crystal	symmetry	theory	remark	Hill shear modulus [GPa]	polycrystalline Young's modulus (Hill) [GPa]	ν_VRH	polycrystalline P-wave velocity [km/s]	transverse acoustic velocity v_T in polycrystalline form [km/s]	Debye temperature (elastic) [K]
AlCuCoW	Pmm2, No. 25	EAM (force field)	doubtful: it relaxed to a cell whose proportions differ from the given one's by over 8%	43.51	119.5	0.373	4.647	2.089	291.9
CrYO3	R3c, No. 161	SevenNet-0 (machine-learned potential)	-	64.45	167.0	0.295	6.404	3.451	506.8